Crystal & Symmetry & Method & Maximum ρλ over the transport axes [×10⁻¹⁶ Ω m²] \\
\hline
La$_{5}$Ni$_{6}$Ga$_{11}$ & Cmmm, no. 65 & r2SCAN & 73.4 \\